Simulation summary

Compound & Space group & Theory & Remark & Result \\
\hline
Cu$_3$LiS$_8$ & R$\bar{3}$, #148 & DFT-PBEsol & - & ρ$_{calc}$ 3.98 g/cm³; Fermi-level density of states 0.55 per eV per atom \\
Br$_4$ClCs & Cmcm, #63 & DD-r²SCANH with spin-orbit coupling & - & calculated E$_g$ 3.95 eV \\
BrCu$_2$I & P3m1, #156 & r²SCAN+D4 & - & atomic volume 24.3 Å³/atom \\
CaCu5-type Cu$_5$La & - & r²SCAN+rVV10 & - & maximum directional plasma frequency ω$_p$,max 6.57 eV; plasma frequency anisotropy (ω$_p$,max − ω$_p$,min) 2.47 eV \\
AuSc$_2$Tc & Fm$\bar{3}$m, #225 & DFT (LDA) & - & calculated E$_g$ 0.00 eV \\
AsS$_2$Y$_3$ & I4/mmm, #139 & DFT-r2SCAN & - & solar-weighted absorptance of a planar surface 42 %; light transmittance τ$_v$ of a layer of thickness 200 nm under daylight illumination 2 % \\
Ag4SeS & Amm2 & a fit to the RPA's screening (on r²SCAN's bands) & - & screening parameter 1.26 Å⁻¹ \\
CaNbO$_6$V & P1, #1 & r²SCAN+rVV10 & without LO-TO splitting & highest-frequency Γ mode without LO–TO splitting 905 1/cm \\